First-principles data

Compound; System; Method; Remark; Excess stress per face along the cell's 7.17 Å edge (positive if tensile) [N/m]; Excess stress per face perpendicular to the cell's 7.17 Å edge (positive if tensile) [N/m]; Magnitude of the shear excess stress per face along the cell's 7.17 Å edge [N/m]
substrate-free ZrO₂ film with a thickness of 2 cation layers, cut parallel to the (111) plane of the polar Pca21 crystal; polar along c, both faces bare; r²SCAN+rVV10; "not checked against measurements; includes the effect of the field from its faces' net charge"; 3.21; 2.94; 0.26